* three-coordinated O vacancy next to the Sn dopant in ZrO2 (Δμ(O) = −3 eV): our DFT code (r²SCAN, Freysoldt) optical depth of the first electron 2.97 eV, correlation energy U -0.599 eV, binding energy 0.376 eV
* threefold-coordinated oxygen vacancy adjacent to Ti and Sc in polar HfO2 at Δμ(O) = −4.5 eV: VASP (HSE06 single points, Freysoldt) optical depth of the first electron 3.70 eV, binding energy 1.16 eV